Computed values

NbMoWPt2Si6 [P1], P1 order with 100% unlike pairs by optB88-vdW (remark: doubtful: it includes the strain energy of another functional's geometry) => energy of formation -0.1 eV/atom
CsMg3CdP3 [Pmm2] by PET-OMat-S (machine-learned potential) => energy of formation -0.6 eV/atom
Zn3HgCd6S2Te8 [P1] by DFT (PBEsol) => energy of formation -0.4 eV/atom
monoclinic Ge3S4Te2 [C2/m] by rVV10 => energy of formation -0.1 eV/atom
La3NiAl3Ge2 [P-62m] by DFT-LDA => energy of formation -0.7 eV/atom
cubic Ga6Cs [Pm-3m] by r2SCAN meta-GGA => energy of formation -0.1 eV/atom
trigonal In2Cu3 [P-3m1] by DFT (PBEsol) => energy of formation 0.0 eV/atom
Cd3Zn2Se4Te [R3m] by PET-OMAD-S+D3(BJ) (machine-learned potential) => energy of formation -0.4 eV/atom
monoclinic HfSi3Se8 [C2/m] by r2SCAN meta-GGA => energy of formation -0.4 eV/atom
trigonal ordered In0.5Sc0.5N [P3m1] by r2SCAN meta-GGA => energy of formation -1.0 eV/atom
monoclinic WPbS2Se2 [C2/m] by HSE06 hybrid DFT (remark: doubtful: it includes the strain energy of another functional's geometry) => energy of formation -0.2 eV/atom
tetragonal Cu2Li2O3 [I4_1/amd] by DFT (PBEsol) => energy of formation -1.0 eV/atom